Calculated properties

HSE06, on the structure from r²SCANh predicts that montroydite (HgO) (Pnma) has an optical dielectric constant ε_∞ calculated with HSE06 of 4.84.
HSE06, on the structure from r²SCAN+rVV10 gives beta-OPb an optical dielectric constant ε_∞ calculated with HSE06 of 5.91.
HSE06, on the structure from r²SCAN predicts that CsHoK2O8P2 (P-3m1) has an optical dielectric constant ε_∞ calculated with HSE06 of 2.62.
HSE06, on the structure from r²SCAN gives BaCaGa4O8 (P-31m) an optical dielectric constant ε_∞ calculated with HSE06 of 3.21.
HSE06, on the structure from r²SCANh gives yttrium gallium garnet (Ga5O12Y3) an optical dielectric constant ε_∞ calculated with HSE06 of 3.65. When it is measured, the electronic permittivity is 3.72 (garnet).
HSE06, on the structure from r²SCANh predicts that BaHgS2 (Pmc21) has an optical dielectric constant ε_∞ calculated with HSE06 of 5.59.
HSE06, on the structure from r²SCANh predicts that Ga2BP3O12 (P63/m) has an optical dielectric constant ε_∞ calculated with HSE06 of 2.69.
HSE06, on the structure from r²SCAN+U gives LiTiVO4 (P43) an optical dielectric constant ε_∞ calculated with HSE06 of 4.52.
HSE06, on the structure from r²SCAN+rVV10 gives NaO4Re (I41/a) an optical dielectric constant ε_∞ calculated with HSE06 of 2.95.
HSE06, on the structure from r²SCAN+U predicts that RbFeTi3O8 (Cm) has an optical dielectric constant ε_∞ calculated with HSE06 of 4.84.
HSE06, on the structure from r²SCAN0 gives trirutile-type F6Li2Ti an optical dielectric constant ε_∞ calculated with HSE06 of 2.28.
HSE06, on the structure from r²SCAN+rVV10 gives ScSe3Y (Pnma) an optical dielectric constant ε_∞ calculated with HSE06 of 7.93.
HSE06, on the structure from r²SCANh predicts that Ba3Ti2O7 (I4/mmm) has an optical dielectric constant ε_∞ calculated with HSE06 of 4.68.
HSE06, on the structure from r²SCAN+rVV10 gives MgO3Sn2 (Cmcm) an optical dielectric constant ε_∞ calculated with HSE06 of 5.83.
HSE06, on the structure from r²SCANh gives AsBe2P3Si2 (C2) an optical dielectric constant ε_∞ calculated with HSE06 of 8.58.
HSE06, on the structure from r²SCAN+U predicts that Fe2H2O10Sb2Zn (P21/c) has an optical dielectric constant ε_∞ calculated with HSE06 of 3.87.